Simulation summary

Compound; Space group; Theory; Calculated electronic band gap [eV]
Th7Te12; P-6; HSE06 hybrid DFT; 0.00
MnBPO4(OH)2; P3121; r²SCAN+U; 4.75
AgCu3S3; R-3, rhombohedral; HSE06 hybrid DFT; 0.00
Sr2LuSbO6; C2/m, monoclinic; HSE06 hybrid DFT; 5.50
Na2NiSeS; Cmc2_1, orthorhombic; r2SCAN meta-GGA; 0.81
MnTi3O8; P6_3mc, hexagonal; HSE06 hybrid DFT; 3.57
AgIn2SbTe2; I-4m2; GW (G₀W₀@HSE06); 0.63
Ba2BiGa11O20; Cm, monoclinic; HSE06 hybrid DFT; 4.94